First-principles data

rev-vdW-DF2//r2SCAN+rVV10 run on non-crystalline SiO2 with 4.1 surface OH groups per square nanometer, tetrakis(dimethylamido)hafnium adsorbed on a full inhibitor layer of methanesulfonic acid (bound by MeSO3H + OH* → CH3SO3* + H2O; 3.4 per nm²), 1.45 nm² surface unit cell (remark: not checked against measurements; one patch of a glass that a learned potential made; the adsorbed precursor has a lower state, perhaps behind a barrier; the slab has a lower form) finished: molecular adsorption energy (negative if bound) = -0.73 eV